First-principles data

Within r²SCAN+rVV10 shifted to the HSE06 gap, Hg2AsCl (Pmma) is found to have a computed absorption onset relative to the band gap of 0.39 eV, a lowest photon energy with direct absorption coefficient α_dir ≥ 10 μm⁻¹ of 2.06 eV and a photovoltaic efficiency limit of a 0.5 μm film from direct optical transitions of 21.9 %. Zr₂PS (R3m) was studied in r²SCAN, where its average atomic basin volume of zirconium from Bader analysis equals 14.3 Å^3, its average atomic basin volume of phosphorus from Bader analysis equals 22.1 Å^3 and its average atomic basin volume of sulfur from Bader analysis equals 22.9 Å^3. intermetallic Ru₃Rh₆Pt₂ (P1̄) was studied in r²SCAN, where its ⟨q_Bader⟩(Ru) equals 0.25 e, its ⟨q_Bader⟩(Rh) equals -0.01 e and its ⟨q_Bader⟩(Pt) equals -0.36 e. Within r²SCAN+U, RaYCuCoO₅ (P4/nmm) is found to have a ⟨q_Bader⟩(Ra) of 1.62 e, a ⟨q_Bader⟩(Y) of 2.25 e, a ⟨q_Bader⟩(Cu) of 1.09 e, a ⟨q_Bader⟩(Co) of 1.58 e and a ⟨q_Bader⟩(O) of -1.31 e. MgGeS₃ (P2₁/c) was studied in HSE, where its computed minimum direct band gap equals 3.56 eV and its bandgap calculated with spin–orbit coupling (SOC) equals 3.56 eV. Within r²SCAN+rVV10, PTeSe₃ (P2₁/c) is found to have a conduction-band effective mass 19° off the bc-plane normal of 0.47 m₀, an effective mass mn* for electrons 19° away from the c axis of 2.0 m₀ and an electron mass parallel to the b-axis of 3.5 m₀. intermetallic MgIn₅ (C2/m) was studied in r²SCAN, where its N_5s(EF) of In in states/(eV·In atom) equals 0.13 and its N_5p(EF) of In in states/(eV·In atom) equals 0.29. MgInSb (Pnma) was studied in r²SCAN+rVV10, where its C44 equals 32.3 GPa, its C55 equals 21.5 GPa and its C66 equals 23.2 GPa. Within r²SCAN+rVV10, the zirconium telluride ZrTe₅ (Cmcm) is found to have a N_4d(EF) of Zr in states/(eV·Zr atom) of 0.016, a N_5s(EF) of Te in states/(eV·Te atom) of 0.001 and a N_5p(EF) of Te in states/(eV·Te atom) of 0.025. Within r²SCAN+rVV10, Na3Ba2YbBiSb2 (Amm2) is found to have a centre of gravity of the occupied Sb 5p states with respect to the top of the valence band of -2.16 eV. Within r²SCAN+rVV10, the lanthanum magnesium arsenide LaMg₃As₃ (R3̄) is found to have a ΔE(VB1–VB2) of 0.13 eV. Within r²SCAN+rVV10, Rb2SiSe2S (C2/m) is found to have a convex hull distance ΔE_hull of 0.0 meV/atom, an atomisation energy per atom of 3.70 eV/atom and a density of 3.40 g/cm^3. intermetallic MgHfPt (Pnma) was studied in r²SCAN, where its number of electrons in occupied 5d states per Hf atom equals 3.3, its occupied Hf 5d band center relative to the Fermi level equals -2.62 eV, its number of electrons in occupied 5d states per Pt atom equals 8.9 and its occupied Pt 5d band center relative to the Fermi level equals -4.06 eV. Within r²SCAN, intermetallic Sc₄Mg₅Zr (P4/mmm) is found to have an imaginary part of the interband dielectric function at 3 eV of 7.7 and an imaginary part of the interband dielectric function at 5 eV of 7.4. Within r²SCAN, Zr₂CS MAX phase (P6₃/mmc) is found to have an ε′(633 nm) of 0.03 and an imaginary part of the dielectric constant at a wavelength of 633 nm of 11. the cesium sodium ytterbium iodide Cs₂NaYbI₆ (Fm3̄m) was studied in r²SCAN+rVV10, where its N_5d(EF) of Yb in states/(eV·Yb atom) equals 0.006, its N_4f(EF) of Yb in states/(eV·Yb atom) equals 2.17 and its N_5p(EF) of I in states/(eV·I atom) equals 0.68.